DFT results

With r²SCAN, we obtain for HfPbSe3 [Pm-3m, cubic] a formation enthalpy of -0.87 eV/atom.
With HSE06, we obtain for Sc4FeSeS2 [P2/m] a formation enthalpy of -1.29 eV/atom.
Calculations on C3HfSiV3 [R3m, rhombohedral] with mBEEF (remark: doubtful: it includes the strain energy of another functional's geometry) yield a formation enthalpy of -0.53 eV/atom.
With PBEsol, we obtain for BrCl3Cs3Cu2I [I-4m2, tetragonal] a formation enthalpy of -1.30 eV/atom.
With r²SCAN, we obtain for ordered Mg0.125Cd0.875Se0.125Te0.875 [Pmm2, orthorhombic] a formation enthalpy of -0.65 eV/atom.
Calculations on Nb2MoSe4Te2 [P3m1] with r²SCAN (remark: doubtful: it includes the strain energy of another functional's geometry) yield a formation enthalpy of -0.74 eV/atom.
Calculations on Pb6S2SeTe3 [Pmmm, orthorhombic] with PBEsol yield a formation enthalpy of -0.40 eV/atom.
Calculations on HfI2Se2 [P-1, triclinic] with vdW-DF3-opt1 (remark: doubtful: it includes the strain energy of another functional's geometry) yield a formation enthalpy of -1.05 eV/atom.
Calculations on Cu3IrZn8 [Pm-3m, cubic] with PET-OMat-S (machine-learned potential) yield a formation enthalpy of 0.06 eV/atom.
With r²SCAN, we obtain for Ba2HO3V [Immm, orthorhombic] a formation enthalpy of -2.41 eV/atom.
With r²SCAN, we obtain for C2Ga2VZr3 [P-3m1, trigonal] a formation enthalpy of -0.73 eV/atom.
With vdW-DF, we obtain for BiBr2I [C2/m, monoclinic] a formation enthalpy of -1.00 eV/atom.